Simulation summary

compound, space group, case, method, remark, result
D03 Fe₃Co, Fm3̄m, gallium dissolved at low concentration, DFT (r2SCAN), -, dissolution energy of gallium -0.37 eV; solution enthalpy ΔH_sol of Ga at the solid solubility limit 0.07 eV; volume change per Ga solute atom 2.3 Å^3
(100)-oriented ScP₃O₉ surface, P1̄, -, DFT (r2SCAN), -, surface energy σ 0.75 J/m2
Sr7Cu16MgO24, C2, -, r2SCAN+U, -, calculated band gap 1.44 eV
Nb2S, C2/m, "(001) surface, slab: large", RPBE, -, adsorption energy of atomic hydrogen at the GGA-RPBE level -0.12 eV
CoGaGe₂, Cmcm, zinc dissolved at low concentration, DFT (r2SCAN), -, dissolution energy of zinc -0.72 eV; solution enthalpy ΔH_sol of Zn at the solid solubility limit -0.60 eV; volume change per Zn solute atom -4.8 Å^3
Ga₁₄AlWO₂₄, P1, -, hybrid DFT (HSE06), -, calculated band gap 0.69 eV
NaAl12, I4/mmm, (001) surface, DFT (r2SCAN), -, surface energy σ 0.79 J/m2
Re₂Fe₃Al₄, C2/m, -, DFT (r2SCAN), -, formation energy E_f of the most favorable swap defect between two different elements 0.23 eV
Ti₂VC₃, P3̄m1, -, DFT (r2SCAN), -, heat of formation -0.84 eV per atom
karrooite (MgTi2O5), Cmcm, -, hybrid DFT (HSE06), -, electron complexity factor (HSE06) 2.5; smallest principal electron effective mass (HSE06) 0.95 m0; HSE06 conduction-band effective mass in the heavy-mass direction 46.69 m0; HSE06 minimum direct CB1–CB2 splitting near the CBM 0.14 eV; assured HSE06 conduction-band complexity factor 2; assured electron density-of-states effective mass (HSE06) 2.80 m0
(101̄10)-oriented SrCa₄O₅ surface, R3̄m, on: cation, DFT (r2SCAN), with the H2O and NH3 split, E_ads(H₂O) − E_ads(NH₃) on a metal or metalloid ion -0.93 eV
(0001)-oriented CoRu₃ surface, P6₃/mmc, -, DFT (r2SCAN), -, WF 4.99 eV
Li₄TaNb₃O₁₂, R3, ruthenium-on-niobium substitution (Ru_Nb), "r2SCAN, against HSE06's band edges", -, "donor transition level below the conduction band minimum 3.37 eV; acceptor ionization energy 3.09 eV; min(ET − EV, EC − ET) for the deepest defect level 1.94 eV; defect emission peak energy 2.33 eV; defect capture barrier Eb (classical) 1.78 eV"
Cs2Ag2ZrTe4, C222, -, hybrid DFT (HSE06), -, heat of formation -0.95 eV per atom
Cr₃Ir₅, Amm2, -, DFT (r2SCAN), -, magnetization M 0.14 Bohr magnetons per atom
La₄Rh₃, I4̄3d, -, DFT (r2SCAN), -, calculated band gap 0.00 eV
Zr₃Ge, P4₂/n, -, r2SCAN+rVV10, -, magnetization M 0.00 Bohr magnetons per atom
AgSbS, Pnma, neutral silver vacancy (V_Ag), DFT (r2SCAN), -, total magnetic moment change ΔM upon vacancy formation 0.00 μ_B
Ba₃Fe₁₀SnO₂₀, C2/m, -, DFT (r2SCAN), -, modulus of elasticity in shear 40 GPa; E 106 GPa
TiTa₄S₁₀, R3m, -, DFT (r2SCAN), -, elongation of the equilibrium morphology 1; percentage of total facet area from the dominant form in the equilibrium morphology 88 %
(110)-oriented Heusler Fe₂TiAl surface, -, -, DFT (r2SCAN), -, surface energy σ 2.11 J/m2
Ni5Ge2, P63cm, interstitial F, DFT (r2SCAN), -, relaxation volume Ω_rel of an interstitial fluorine atom 9.4 Å^3; change in total cell magnetisation on addition of one fluorine atom 0.00 μ_B
Sc₄AsSe₄, I4/m, -, DFT (r2SCAN), -, modulus of elasticity in shear 46 GPa; E 113 GPa
Th₃CoCd₃, Fd3̄m, -, DFT (r2SCAN), -, modulus of elasticity in shear 31 GPa; E 82 GPa